Simulation summary

With optB88-vdW, we obtain for Mg2Sc2Pd (110) (space group I4/mmm, tetragonal) (d_slab = 9.2 Å) a work function φ of 2.92 eV.
Calculations on RhAsTe (001) (space group P213, cubic) (d_slab = 9.2 Å) with GGA-PBEsol yield a mean NN distance of 2.458 angstrom, a z_max − z_min of the slab's atomic positions of 7.705 angstrom and a minimum interatomic distance of 2.378 angstrom.
Calculations on Sr2CaBN3 (110) (space group P4/mmm, tetragonal) (d_slab = 13.0 Å) with LDA yield an electron affinity of 2.01 eV.
Calculations on Cu3AlGa2Te6 (space group P31m) with SCAN yield an average DOS within approximately ±0.4 eV of the Fermi level of 0.232 states/eV per atom.
With GGA-PBEsol, we obtain for a Bi atom occupying a Te lattice site (site 4 of 5) in Hg3Zn2Te5 (space group Cm, monoclinic) (1 of 15 replaced) a ΔE_sub of 1.36 eV.
With GLLB-SC, we obtain for Tl2ZrCl4Br2 (space group C2/m, monoclinic) a computed lowest direct band-gap energy E_dir of 5.334 eV.
Calculations on LuHf2In5 (space group Cmmm, orthorhombic) with optB88-vdW yield an average DOS within approximately ±0.4 eV of the Fermi level of 0.615 states/eV per atom.
Calculations on Ni12AlAs3 (space group P4/mmm, tetragonal) with HSE yield an E_f of -0.21 eV atom⁻¹.
With GGA-PBEsol, we obtain for YIn6 (100) (space group P4/nbm, tetragonal) (d_slab = 9.8 Å) a surface energy per unit area of 0.76 J m⁻².
With GGA-PBEsol, we obtain for an Au atom occupying an Ag lattice site (next to 1 Ag, 1 In and 7 La) in La3Ag3In (space group P-1, triclinic) (1 of 12 replaced) a ΔE_sub of -1.07 eV.
Calculations on Pt substituting for Cu in stannite Cu2CdSnSe4 (space group I-42m) (1 in 8) with HSE yield a computed occupied-unoccupied gap of 0.000 eV.
With GGA-PBEsol, we obtain for the neutral Zn self-interstitial in LaScZn2 (space group P4/mmm, tetragonal) (32-atom cell, μ_i = μ_i(pure element)) a formation energy E_f of 1.54 eV.
Calculations on RbNaTa2O6 (space group P4/mmm, tetragonal) with GGA-PBEsol yield a computed maximum gap around the Fermi energy of 2.104 eV and a computed occupied-unoccupied gap of 2.104 eV.
Calculations on the (11-20) surface of InAlAsSb (space group R3m) (10.8 Å film) with HISS (remark: doubtful: it includes the strain energy of another functional's geometry) yield a surface energy per unit area of 0.55 J m⁻².
With GGA-PBEsol, we obtain for InAl4N5 (100) (space group I-4, tetragonal) (d_slab = 10.6 Å) a surface energy per unit area of 3.44 J m⁻².
Calculations on an In atom occupying a Ga lattice site (site 3 of 5) in Ga7BAs4Sb4 (space group Amm2, orthorhombic) (1 of 14 replaced) with r²SCAN yield a ΔE_sub of 0.27 eV.
Calculations on V12MoWMn2 (space group I4/mmm, tetragonal) with r²SCAN yield a computed energy band gap of 0.00 eV.
Calculations on neutral Se on the S site in Sn2SSe3 (space group Pmn21, orthorhombic) (24-atom cell, μ_i = μ_i(pure element)) with rev-vdW-DF2 yield a formation energy E_f of 0.23 eV.
With r²SCAN, we obtain for zirconium monosulfide (space group P4/nmm, tetragonal) an average DOS within approximately ±0.2 eV of the Fermi level of 0.621 states/eV per atom and an average v_F of 5.093 10⁵ m/s.
Calculations on AlB2PAs2 (space group Imm2, orthorhombic) with PET-OMAD-S (machine-learned potential) yield an atomic volume of 15.6 Å3/atom.
Calculations on Mg2PtGaO6 (space group R3) with BEEF-vdW yield an average DOS within approximately ±0.4 eV of the Fermi level of 0.451 states/eV per atom.
With HSE, we obtain for Y2Al3Si2 (100) (space group C2/m, monoclinic) (d_slab = 9.9 Å) (remark: doubtful: it includes the strain energy of another functional's geometry) a surface energy per unit area of 1.34 J m⁻².
With r²SCAN, we obtain for a Lu atom occupying a Sn lattice site in alpha-PbO2-type tin dioxide (12.5% Lu doping) an a of 4.780 angstrom, a lattice constant b of 5.780 angstrom, a c-axis lattice parameter of 5.276 angstrom, an average distance from the dopant site to its 6 nearest neighbors of 2.184 angstrom and a lattice volume change on a per-atom basis of 2.371 %.
Calculations on the (110) surface of RuZn4 (space group I4/m) (8.8 Å film) with rev-vdW-DF2 (remark: doubtful: it includes the strain energy of another functional's geometry) yield a surface energy per unit area of 1.16 J m⁻².
With HSE, we obtain for the (110) surface of Pd8AuIn2 (space group C2/m) (7.7 Å film) an average DOS within approximately ±0.2 eV of the Fermi level of 0.298 states/eV per atom.
With r²SCAN, we obtain for a neutral Y vacancy defect in SrYPt2P2 (space group P-3m1, trigonal) (periodic cell with 24 atoms) an average DOS within approximately ±0.4 eV of the Fermi level of 0.501 states/eV per atom.
With GGA-PBEsol, we obtain for a neutral Pt vacancy defect in MnFePtNi (space group Imm2, orthorhombic) (32-atom cell, μ_i = μ_i(pure element)) a formation energy E_f of 2.71 eV.
With HISS, we obtain for a Sc atom occupying a Cd lattice site in cadmium diphosphide (space group Pna21, orthorhombic) (1 of 16 replaced) a computed occupied-unoccupied gap of 1.162 eV, a cell spin magnetic moment of 1 μ_B and a largest atomic spin magnetic moment of 0.524 μ_B.
With DD-RSH-CAM, we obtain for a neutral Tl vacancy defect (site 3 of 3) in Tl3TiOF5 (space group P1, triclinic) (periodic cell with 30 atoms) (remark: doubtful) a computed maximum gap around the Fermi energy of 3.172 eV.
With MS-PBEl, we obtain for U2Pt2In (space group P4/mbm, tetragonal) (remark: not the ground state) an average DOS within approximately ±0.2 eV of the Fermi level of 2.238 states/eV per atom, a near-E_F spin polarization of 65.26 % and a largest atomic spin magnetic moment of 1.756 μ_B.
With GGA-PBEsol, we obtain for Pd5S2 (001) (space group C2/c, monoclinic) (d_slab = 13.4 Å) an average DOS within approximately ±0.2 eV of the Fermi level of 0.461 states/eV per atom.
With WC, we obtain for CsRbMnI6 (space group F-43m, cubic) a B_0 of 19 GPa.